First-principles data

DD-RSH-CAM with spin-orbit coupling run on OsSbS (space group P21/c) finished: theoretical excess of the least direct gap over the band gap by DD-RSH-CAM = 0.13 eV
DD-RSH-CAM with spin-orbit coupling run on NiAs-type MgSe (space group P63/mmc) finished: theoretical excess of the least direct gap over the band gap by DD-RSH-CAM = 0.16 eV